Computed values

crystal & symmetry & system & method & remark & log10 of the solubility in Br atoms per host atom (100 °C) & log10 of the solubility in Br atoms per host atom (400 °C) & log10 of the solubility in Br atoms per host atom (800 °C) \\
\hline
TaN (tantalum nitride) & P-6m2, No. 187 & Br$_{i}$ defect, Br on the N site with the host atom pushed off it, p(HBr) = p(H$_2$) = 1 bar, assuming no compound formation & r2SCAN+rVV10 on rescaled r2SCAN geometries & not checked against measurements; the small cell strains the interstitial, raising its energy & -171.0 & -97.2 & -62.9 \\